formula, space group, system, theory, energy of substitution [eV]
CoPt2Al, P4/mmm, "Cd substituting for Al, 1 in 8", DFT (PBEsol), 2.21